Computed values

TaS2 (tantalum sulfide), 2D sheet, parallel-stacked bilayer, S on top of Ta by r2SCAN+D3(BJ) -> work function φ 5.12 eV